With r2SCAN, we obtain for MnB2SnO6 in R-3 a lattice constant a of 4.777 Å and a c of 15.31 Å. In experiments on it, a = 4.787, c = 15.3 Å (tusionite, dolomite type).